Simulation summary

At the PET-OMAD-S (machine-learned potential) level, neutral v_Al in AlNb2C MAX phase (P6_3/mmc, No. 194) (relative to the pure elements, supercell of 32 atoms) shows a formation energy of 2.72 eV.